Calculated properties

Y6Ru5Zn [Immm] | r2SCAN meta-GGA | Fermi-level DOS projected onto Y 4d orbitals (per eV per Y atom) 0.39 | Fermi-level DOS projected onto Ru 4d orbitals (per eV per Ru atom) 0.42 | Fermi-level DOS projected onto Zn 3d orbitals (per eV per Zn atom) 0.011